Computed values

[HSEsol+SOC] Ag2Cu3Ta (P4mm, No. 99), at 16 GPa: density of states within about 0.2 eV of the Fermi level = 0.405 states/eV per atom
[DFT-PBEsol] Fe6GeZn (P4/mmm, No. 123), -0.8% biaxial strain in the (001) plane: density of states within about 0.2 eV of the Fermi level = 0.581 states/eV per atom, spin polarisation near the Fermi level = -2.25 %, largest spin moment on one atom = 2.433 μB, energy relative to the unstrained cell = 0.652 meV/atom, mean in-plane stress, positive in tension = -1.096 GPa
[DFT-HSE06] AsSbSr (Cmcm, No. 63) (remark: doubtful): density of states within about 0.2 eV of the Fermi level = 0.317 states/eV per atom
[DFT-r2SCAN] Ni2PtTa (I4/mmm, No. 139): density of states within about 0.2 eV of the Fermi level = 0.370 states/eV per atom, mean Fermi velocity = 4.665 10⁵ m/s
[PBEsol+SOC] IrNi2Ru3 (P3m1, No. 156): density of states within about 0.2 eV of the Fermi level = 1.264 states/eV per atom
[rev-vdW-DF2] PdV5 (Cmmm, No. 65), at 4.5 GPa: density of states within about 0.2 eV of the Fermi level = 0.900 states/eV per atom
[DFT-PBEsol] V4N (Cmmm) (remark: doubtful: it relaxed to a cell whose proportions differ from the given one's by over 8%): density of states within about 0.2 eV of the Fermi level = 0.508 states/eV per atom, shear modulus (Hill average) = 112.1 GPa, Young's modulus (Hill average) = 290.8 GPa, Drude plasma energy (mean over directions) = 4.121 eV, resistivity times mean free path, ρλ (mean over directions) = 12.08 10⁻¹⁶ Ω m², Poisson's ratio (Hill average) = 0.297
[LDA+SOC] MnPt5 (Cmmm, No. 65), -2% biaxial strain in the (010) plane: density of states within about 0.2 eV of the Fermi level = 1.110 states/eV per atom, largest spin moment on one atom = 3.498 μB, largest orbital moment on one atom, in size = 0.049 μB
[r²SCAN+SOC] LuScZnIn (I4/mmm), -1.5% biaxial strain in the (110) plane: density of states within about 0.2 eV of the Fermi level = 0.619 states/eV per atom, energy relative to the unstrained cell = 2.587 meV/atom, mean in-plane stress, positive in tension = -1.345 GPa
[DFT-PBEsol] Ag2BaSn3 (P6/mmm, No. 191): density of states within about 0.2 eV of the Fermi level = 0.432 states/eV per atom, shear modulus (Hill average) = 15.27 GPa, Young's modulus (Hill average) = 41.97 GPa, elastic constant C11 = 69.33 GPa, elastic constant C12 = 42.79 GPa, elastic constant C13 = 44.13 GPa
[DFT-PBEsol] MoS3 (Imma, No. 74): density of states within about 0.2 eV of the Fermi level = 0.677 states/eV per atom
[WC] CuAsTe (P-3m1): density of states within about 0.2 eV of the Fermi level = 0.341 states/eV per atom
[DFT (LDA)] CaYPt2 (P4/mmm), +1.5% uniaxial strain along [001]: density of states within about 0.2 eV of the Fermi level = 0.416 states/eV per atom, energy relative to the unstrained cell = 1.242 meV/atom, uniaxial stress, positive in tension = 1.253 GPa
[r²SCAN+rVV10] IrTa7 (I4/mmm, No. 139): density of states within about 0.2 eV of the Fermi level = 0.666 states/eV per atom
[DFT-r2SCAN] C2N2TaZr3 (R-3m, No. 166), +1.5% biaxial strain in the (0001) plane: density of states within about 0.2 eV of the Fermi level = 0.298 states/eV per atom, energy relative to the unstrained cell = 8.680 meV/atom, mean in-plane stress, positive in tension = 7.625 GPa
[HISS+SOC] AuPd2Sn (I-4m2, No. 119), on the lattice of AuAg2Sn: density of states within about 0.2 eV of the Fermi level = 0.358 states/eV per atom, mean Fermi velocity = 10.49 10⁵ m/s
[OFR2] AlCa2Sr (P4/mmm, No. 123): density of states within about 0.2 eV of the Fermi level = 0.881 states/eV per atom, mean Fermi velocity = 4.141 10⁵ m/s
[DFT-PBEsol] AuCaSb (P6_3mc, No. 186), +1.2% uniaxial strain along [1-100]: density of states within about 0.2 eV of the Fermi level = 0.063 states/eV per atom, energy relative to the unstrained cell = 0.902 meV/atom, uniaxial stress, positive in tension = 0.996 GPa
[r²SCAN+SOC] Al3PdZr2 (R-3m, No. 166): density of states within about 0.2 eV of the Fermi level = 0.876 states/eV per atom
[vdW-DF3-opt2] BZr2 (R-3m, No. 166): density of states within about 0.2 eV of the Fermi level = 0.611 states/eV per atom
[DFT-r2SCAN] AuCu4Zr (F-43m, No. 216): density of states within about 0.2 eV of the Fermi level = 0.526 states/eV per atom, Drude plasma energy (mean over directions) = 4.227 eV, resistivity times mean free path, ρλ (mean over directions) = 11.08 10⁻¹⁶ Ω m²
[rVV10] Hf2Se2Te4Zr (P3m1, No. 156), +1.6% uniaxial strain along [11-20]: density of states within about 0.2 eV of the Fermi level = 0.225 states/eV per atom, energy relative to the unstrained cell = 1.492 meV/atom, uniaxial stress, positive in tension = 1.097 GPa
[TPSS] rocksalt SSc (Fm-3m, No. 225): density of states within about 0.2 eV of the Fermi level = 0.518 states/eV per atom, mean Fermi velocity = 7.474 10⁵ m/s
[WC] NbRu7 (Fmm2, No. 42): density of states within about 0.2 eV of the Fermi level = 0.881 states/eV per atom
[DFT-PBEsol] C11b PdTi2: density of states within about 0.2 eV of the Fermi level = 0.620 states/eV per atom, mean Fermi velocity = 4.239 10⁵ m/s, shear modulus (Hill average) = 68.45 GPa, Young's modulus (Hill average) = 179.1 GPa, elastic constant C11 = 238.4 GPa, elastic constant C12 = 110.9 GPa
[DFT (LDA)] AgGaTe2 (P3m1, No. 156), on the lattice of InGaTe2: density of states within about 0.2 eV of the Fermi level = 0.752 states/eV per atom
[DFT-r2SCAN] Au3CdY4 (P4/mmm, No. 123): density of states within about 0.2 eV of the Fermi level = 0.550 states/eV per atom
[DFT-HSE06] CsPtH2 (Cmcm), on the lattice of FrPtH2 (remark: doubtful: the k-mesh, or the interpolation on it, may be too coarse): density of states within about 0.2 eV of the Fermi level = 0.170 states/eV per atom
[DFT-r2SCAN] Cu2Al (C2/m): density of states within about 0.2 eV of the Fermi level = 0.240 states/eV per atom
[BEEF-vdW] Al2LaSc (P4/mmm, No. 123): density of states within about 0.2 eV of the Fermi level = 0.587 states/eV per atom, mean Fermi velocity = 3.808 10⁵ m/s
[AM05] AuPtTi (P4/nmm, No. 129): density of states within about 0.2 eV of the Fermi level = 0.422 states/eV per atom
[DFT-r2SCAN] Sc4PAsBi2 (P2/m), +3.6% shear strain between [010] and [001]: density of states within about 0.2 eV of the Fermi level = 0.223 states/eV per atom, energy relative to the unstrained cell = 4.652 meV/atom, shear stress = 1.763 GPa